At the rev-vdW-DF2 level, Mo(C6H6)2* → Mo(C6H6)* + C6H6* on NH-precovered Mo(110) (4.6 NH/nm²) (in-plane cell area 1.75 nm²) (remark: this method missed its lab check on clean surfaces' barriers; the clean surface's value is doubtful; the saddle is mainly another motion than the bond's breaking; it binds differently on the clean surface) shows a change in transition-state energy from the clean surface, with both energies relative to the gas of 1.68 eV.
According to HSE06+D3(BJ)//r²SCAN+rVV10, Ir_4 supported on CH3-passivated Si(111), every top-layer Si atom capped by a single CH3 (minimum-energy configuration found, non-reacted with the surface) (remark: the same calculation in r2SCAN+rVV10 missed its lab check; rests on an intact structure that is metastable against reacting with the surface) has an E_2 + E_2 − EN (adsorbed clusters, N the total number of atoms) of 4.03 eV.
At the harmonic transition-state theory on rev-vdW-DF2 level, the elementary step CH3NC(CH3)N* + * → CH3NC(CH2)N* + H* on RuAl(100) with Al termination (remark: this method missed its lab check on barriers; the program warned about an electronic state) shows a base-10 logarithm of the forward reaction rate constant in s⁻¹ at 200 °C of 0.1, a base-10 logarithm of the forward reaction rate constant in s⁻¹ at 300 °C of 2.2 and a base-10 logarithm of the forward reaction rate constant in s⁻¹ at 400 °C of 3.6.
According to DFT-r2SCAN, an In atom (neighbours O at 2.05, 2.09, 2.18, 2.24 and 2.25 Å; nearest metal In at 3.13 Å; 2.4 Å from the defect) at an O vacancy (charge +1; the missing O was bonded to 2 In and 1 Ga; nearest metals Ga at 1.7 Å, In at 1.9 Å, In at 2.4 Å, Zn at 3.2 Å and Zn at 3.3 Å) in InGaZnO4 (amorphous, quench rate = 3 K/ps) (remark: not checked against measurements; a learned potential made the glass; this method's Ga and In couplings were 30 to 70% too small in two measured radicals; the isotropic part lacks core polarization; this form is never the stable one in HSE06) has an isotropic part of the ¹¹⁵In hyperfine tensor of -20.8 MHz, a principal value of A(¹¹⁵In) with the smallest magnitude of -18.9 MHz, a ¹¹⁵In A-tensor principal value (middle by absolute value) of -21.3 MHz and a ¹¹⁵In HFCC (largest-magnitude principal component) of -22.0 MHz.
At the transition-state theory on rev-vdW-DF2//r²SCAN+rVV10 level, the reaction MoF6 → MoF5* + F* at a full inhibitor layer of butylphosphonic acid (bound by BuPO3H2 + OH* → PC4H10O3* + H2O; 5.4 per nm²), less one molecule per cell, on amorphous Al2O3 with 7.2 OH per nm² (1.11 nm² cell, gas at 10 Pa) (remark: not checked against measurements; a higher saddle may lie on the way; an unconfirmed saddle; one patch of a glass that a learned potential made; the reference layer relaxed to a lower form; the slab has a lower form; with estimated vibrations) shows a log10 of the rate constant from the adsorbed state in s⁻¹ at 400 °C of 1.0.
At the scalar-relativistic r²SCAN level, an isolated system of one neutral lithium atom and one neutral molybdenum atom (best candidate found for the electronic ground state) shows an E(next) − E(lowest) for the electron configurations found at R = 1.8 Å of 0.35 eV, an E(next) − E(lowest) for the electron configurations found at R = 2 Å of 0.73 eV, an E(next) − E(lowest) for the electron configurations found at R = 2.2 Å of 0.73 eV and an E(next) − E(lowest) for the electron configurations found at R = 2.4 Å of 0.72 eV.
At the optB88-vdW//rev-vdW-DF2 level, the reaction NiCl2* + H* → NiCl* + HCl* on the Al/Ni-terminated NiAl(110) surface (remark: this method puts whole depositions too far uphill) shows a ΔE of reaction with adsorbates at infinite separation of 1.21 eV.
According to r²SCAN+rVV10, a shorted capacitor of wurtzite Al0.75Sc0.25N (0001) between B-ended ZrB2(0001) electrodes (8 cation planes thick, ordered alloy with zigzag chains of the rarer cation, AlB2-type ZrB2 strained to fit the film, abrupt single-domain model) (remark: not checked against measurements) has a polarisation along the film normal at mid-thickness as a proportion of its bulk value of 104 %.